crystal & symmetry & theory & V/N [Å³ per atom] \\
\hline
Hf2NbGa intermetallic & Cmcm & PET-OMat-S (machine-learned potential) & 19.2 \\